{"formula": "Na2TaVSe4(11-20) slab", "sg": "P-6m2", "case": "6.9 Å thick film", "xc": "r²SCAN", "E_surf [J m-2]": 0.78}
{"formula": "Ta8Rh(110) slab", "sg": "I4/mmm", "case": "13.6 Å thick film", "xc": "GGA-PBEsol", "E_surf [J m-2]": 2.89}
{"formula": "barium magnesium fluoride(010) slab", "sg": "Cmcm", "case": "14.4 Å thick film", "xc": "r²SCAN", "E_surf [J m-2]": 0.34}
{"formula": "ordered RuGe0.5Si0.5(110) slab", "sg": "Fm-3m", "case": "8.4 Å thick film", "xc": "PET-OMat-S (machine-learned potential)", "E_surf [J m-2]": 1.33}
{"formula": "Ti2Ru", "sg": "Cmcm", "case": "(010) surface, 6.6 Å film", "xc": "vdW-DF-cx", "remark": "doubtful: it includes the strain energy of another functional's geometry", "E_surf [J m-2]": 2.76}
{"formula": "SrAu5Zn(100) slab", "sg": "I-4m2", "case": "10.7 Å thick film", "xc": "HSE", "remark": "doubtful: it includes the strain energy of another functional's geometry", "E_surf [J m-2]": 0.85}
{"formula": "CaZrP(100) slab", "sg": "P4/nmm", "case": "6.2 Å thick film", "xc": "r²SCAN", "E_surf [J m-2]": 1.29}
{"formula": "SrSnF6(001) slab", "sg": "Fm-3m", "case": "13.1 Å thick film", "xc": "SCAN+rVV10", "remark": "doubtful: it includes the strain energy of another functional's geometry", "E_surf [J m-2]": 0.35}